First-principles data

| crystal | symmetry | case | theory | remark | formation energy from the elements [eV atom⁻¹] | lab value |
|---|---|---|---|---|---|---|
| In<sub>6</sub>Zr | #225 | - | DFT (PBEsol) | - | -0.12 | - |
| CoGa<sub>4</sub>Ir<sub>3</sub> | #229 | - | r2SCAN meta-GGA | - | -0.39 | - |
| Ba3SrZn3Cl14 | P31m | - | SevenNet-l3i5 (machine-learned potential) | - | -1.95 | - |
| Cu<sub>2</sub>PbS<sub>4</sub>Zn | #40 | - | DFT-LDA | doubtful: it includes the strain energy of another functional's geometry | -0.40 | - |
| NiGaSe2 | Amm2 | - | SOGGA | doubtful: it includes the strain energy of another functional's geometry | -0.32 | - |
| ScAgHfS4 | Imma | - | PET-MAD-S 1.6 (machine-learned potential) | - | -1.65 | - |
| alpha-Zn2V2O7 | C2/c | - | r2SCAN meta-GGA | - | -2.24 | - |
| VPtSSe3 | P3m1 | - | DFT (PBEsol) | doubtful: it includes the strain energy of another functional's geometry | -0.55 | - |
| NW | #216 | - | DFT-LDA | doubtful: it includes the strain energy of another functional's geometry | -0.13 | NW (phase not stated): formation enthalpy = -24 kJ/mol |
| AgBGeSe<sub>4</sub> | #82 | - | MACE-MPA-0+D3(BJ) (machine-learned potential) | - | -0.17 | - |
| NiRh<sub>2</sub>Ru<sub>7</sub> | #156 | - | r2SCAN meta-GGA | - | 0.03 | - |
| AgB<sub>2</sub>Ba<sub>2</sub>O<sub>6</sub> | #12 | - | vdW-DF2 | doubtful: it includes the strain energy of another functional's geometry | -2.59 | - |
| Ag<sub>4</sub>Co<sub>3</sub>Cu<sub>5</sub> | #156 | - | rVV10 | doubtful: it includes the strain energy of another functional's geometry | 0.20 | - |
| Au<sub>2</sub>HgSSe<sub>3</sub>Sn | #8 | - | PET-OMAD-S (machine-learned potential) | - | -0.10 | - |
| Ga3AlSb4 | Cm | - | LAK | - | -0.27 | - |
| Ba<sub>4</sub>Mg<sub>3</sub>Zn | #123 | - | PET-OMAD-S (machine-learned potential) | - | -0.05 | - |
| Lu2AlSi2 | Immm | - | SCAN+rVV10 | doubtful: it includes the strain energy of another functional's geometry | -0.73 | - |
| MgS<sub>4</sub>Ta<sub>2</sub> | #44 | - | HSE06 hybrid DFT | - | -1.30 | - |
| Cu<sub>3</sub>NaS<sub>2</sub>Se<sub>2</sub>Zr | #35 | - | vdW-DF-cx | - | -0.74 | - |
| As<sub>4</sub>BeSi<sub>2</sub>Zn | #121 | - | PBEsol+D3 | - | -0.17 | - |
| AgCu<sub>3</sub>Sn<sub>4</sub>Zr<sub>2</sub> | #21 | - | HSE06 hybrid DFT | doubtful: it includes the strain energy of another functional's geometry | -0.06 | - |
| Ge<sub>2</sub>SSe | - | freestanding sheet | DFT-LDA | - | -0.16 | - |
| orthorhombic Mo2ReSnS8 | Amm2, #38 | - | r2SCAN+D3(BJ) | doubtful: it includes the strain energy of another functional's geometry | -0.55 | - |
| Fe<sub>2</sub>Ni<sub>2</sub>PdPt | #123 | - | DFT (PBEsol) | - | -0.03 | - |